DFT results

* a-InGaZnO (In:Ga:Zn = 3:1:1), Ga atom (bonded to 4 O; 3.83 Å from the defect) at an O vacancy (charge +2; the missing O was bonded to 3 In; nearest metals In at 2.6 Å, In at 2.6 Å, In at 2.7 Å, In at 3.1 Å and In at 3.5 Å): HSE06 on r2SCAN geometries (remark: such values missed their lab check; a learned potential made the glass; the sign means little, as η is near 1) quadrupole interaction constant C_Q of the ⁷¹Ga nucleus -16.2 MHz